rev-vdW-DF2 run on a bilayer of α-In2Se3 (fourfold side up) on α-In2Se3 (fourfold side down) sliding from AbBcA BaCcB to AbBcA CbAaC stacking, at -2% biaxial strain, sites lettered from the bottom, anions in capitals (remark: not checked against measurements; a layer's own planes slip at some shifts, so it may keep its form only by symmetry; sensitive to the choice of valence shells; a change to the β form may be easier than sliding) finished: barrier to relative in-plane translation of the layers = 20.85 meV per unit cell, sliding energy barrier per unit area = 1.523 meV/Å^2